Simulation summary

HSE06 hybrid DFT predicts that a Ga vacancy near the interface of Si3N4 on the polar faces of Al0.25Ga0.75N (5.8 Å into the Al0.25Ga0.75N from interface 1, the metal face, (0001), of Al0.25Ga0.75N against Si3N4, site bonded to 4 N) (remark: one site in one model; the defect moves or rebonds away from this site; this method missed its lab check) has a (+4/+3) charge transition level above the VBM of Al0.25Ga0.75N of 0.22 eV, an energy from the +4/+3 defect transition level up to the Al0.25Ga0.75N CBM of 3.51 eV, a +4/+3 CTL referenced to the VBM of amorphous Si3N4 of -0.61 eV, a trap level (+4/+3) below EC of a-Si3N4 of 5.06 eV, a (+3/+2) charge transition level above the VBM of Al0.25Ga0.75N of 1.20 eV and an energy from the +3/+2 defect transition level up to the Al0.25Ga0.75N CBM of 2.52 eV.
HSE06 hybrid DFT predicts that interstitial O near the interface of SiO2 on the polar faces of Al0.25Ga0.75N (0.4 Å into the amorphous SiO2 from interface 2, the N face, (000-1), of Al0.25Ga0.75N against SiO2, bonded to 1 N + 1 Si at charge +1, bonded to 1 Al + 1 Ga + 1 Si at charge -2) (remark: one site in one model; a metastable level; this method missed its lab check) has a (0/-1) charge transition level above the VBM of Al0.25Ga0.75N of 3.60 eV, an energy from the 0/-1 defect transition level up to the Al0.25Ga0.75N CBM of 0.12 eV, a 0/-1 CTL referenced to the VBM of amorphous SiO2 of 4.47 eV and a trap level (0/-1) below EC of a-SiO2 of 3.01 eV.
TASK gives Al vacancy close to the Al0.25Ga0.75N(0001)/Al2O3 interface (6.0 Å into the Al0.25Ga0.75N from interface 1 (Ga-face (0001) Al0.25Ga0.75N against Al2O3), site bonded to 4 N) (remark: one site in one model; one charge is only metastable; the defect moves or rebonds away from this site; the same calculation in HSE06 missed its lab check) a (+4/+3) charge transition level above the VBM of Al0.25Ga0.75N of -0.43 eV.